At the B2GP-PLYP-D3(BJ)//ωB97X-D3(BJ) level, gaseous Co(CF3)(CO)3 (name: tricarbonyl(trifluoromethyl)cobalt) (remark: not checked against measurements; the double hybrid and the other functionals disagree; a ground state's spin is unsure) shows a vertical ionization energy of 9.20 eV. At the ωB97M-V//ωB97X-D3(BJ) level, gaseous Hf(OMe)4(PMe3) (name: tetramethoxo(trimethylphosphine)hafnium) (remark: not checked against measurements) shows a vertical ionization energy of 8.60 eV and an adiabatic ionization energy of 7.39 eV. According to ωB97M-V//ωB97X-D3(BJ), gaseous W(C2Me2)(CO)5 (name: (2-butyne)pentacarbonyltungsten) (remark: not checked against measurements) has a vertical ionization energy of 7.15 eV, an adiabatic ionization energy of 6.88 eV, an adiabatic electron affinity (the anion is in loosely held pieces) of 0.77 eV and an anion vertical detachment energy (the anion is in loosely held pieces) of 1.90 eV. According to ωB97M-V//ωB97X-D3(BJ), gaseous La(OH)(OEt)2 (name: diethoxo(hydroxo)lanthanum) (remark: not checked against measurements) has a vertical ionization energy of 9.12 eV, an adiabatic ionization energy of 8.18 eV, a vertical electron affinity of 0.21 eV, an adiabatic electron affinity of 0.30 eV and an anion vertical detachment energy of 0.43 eV. According to ωB97M-V//ωB97X-D3(BJ), gaseous WF6(thf) (name: hexafluoro(tetrahydrofuran)tungsten) (remark: not checked against measurements) has a vertical ionization energy of 11.02 eV, an adiabatic ionization energy (the cation is in loosely held pieces) of 9.27 eV, a vertical electron affinity of 1.72 eV, an adiabatic electron affinity (the anion is in loosely held pieces) of 3.23 eV and an anion vertical detachment energy (the anion is in loosely held pieces) of 4.04 eV. According to B2GP-PLYP-D3(BJ)//ωB97X-D3(BJ), gaseous YPhCl2 (name: dichloro(phenyl)yttrium) (remark: not checked against measurements) has a vertical ionization energy of 9.27 eV, an adiabatic ionization energy (the cation is rearranged) of 7.75 eV, a vertical electron affinity of 0.93 eV, an adiabatic electron affinity (the anion is rearranged) of 1.26 eV and an anion vertical detachment energy (the anion is rearranged) of 1.46 eV. At the B2GP-PLYP-D3(BJ)//ωB97X-D3(BJ) level, gaseous P(iPr)3 (name: triisopropylphosphine) shows a vertical ionization energy of 7.82 eV. According to PBE0-D3(BJ)//ωB97X-D3(BJ), gaseous Mg(EtCp)(OH) (name: (ethylcyclopentadienyl)(hydroxo)magnesium) (remark: not checked against measurements) has a vertical ionization energy of 8.39 eV and an adiabatic ionization energy of 8.07 eV.